Computed values

[r2SCAN] C substituting for Si at the coherent interface of C54 TiSi2(001) with O-terminated α-quartz SiO2(0001), one solute atom per 0.59 nm², matched at 1:1 surface cells, rotated by 0.1°, SiO2 strained by -2.9% and -3.4%, with a the shortest axis and c the longest (remark: not checked against measurements; an idealized interface, with no sites tried inside the SiO2; the host has moments that may be an artifact; the conductor would break within itself first; the fracture surfaces are metastable; the bare oxygen-rich face may have a lower form): free surface segregation energy, bulk TiSi2 substitutional site → TiSi2 fracture surface (negative when surface-bound) = -3.12 eV